DFT results

At the r²SCAN+rVV10 level, palladous chloride (Cm, no. 8) shows a net moment of 0.00 μB per atom. According to PBE, the lithium tantalum nitride LiTaN₂ (I4₁/amd, no. 141) has a net moment of 0.00 μB per atom. According to r2SCAN, the manganese aluminum nitride Mn₂AlN₄ (Fd-3m, no. 227) has a net moment of 0.71 μB per atom. At the r2SCAN level, KSbN2 (R-3m) shows a net moment of 0.00 μB per atom. At the r²SCAN+rVV10 level, the cesium lithium chloride CsLiCl₂ (P-4m2, no. 115) shows a net moment of 0.00 μB per atom. At the r2SCAN level, SrIrSi₂As (I4mm, no. 107) shows a net moment of 0.00 μB per atom. At the PBE level, Rb₂SiS₃ (C2/m, no. 12) shows a net moment of 0.00 μB per atom. At the r2SCAN level, EuGaPO₄ (P2₁/m, no. 11) (remark: the magnetic order is undecided) shows a net moment of 1.00 μB per atom. According to r2SCAN, KPt6TlB2 (P6/mmm) has a net moment of 0.00 μB per atom. According to r²SCAN+rVV10, the cesium manganese iron selenide CsMnFeSe₃ (Ama2, no. 40) has a net moment of 0.00 μB per atom. According to r2SCAN, Nowotny–Juza lithium zinc nitride has a net moment of 0.00 μB per atom. According to r²SCAN+rVV10, the potassium silver antimonide K₂AgSb (Cmcm, no. 63) has a net moment of 0.00 μB per atom. According to r2SCAN, LiYNiSi (F-43m) has a net moment of 0.00 μB per atom. According to r2SCAN, the cobalt platinum oxide Co₂PtO₆ (P-31m, no. 162) has a net moment of 0.00 μB per atom. According to r²SCAN+rVV10, the silver calcium indium selenide AgCa₂InSe₄ (Cmmm, no. 65) has a net moment of 0.00 μB per atom. According to HSE06, Cs2TlGaF6 (Fm-3m) has a net moment of 0.00 μB per atom.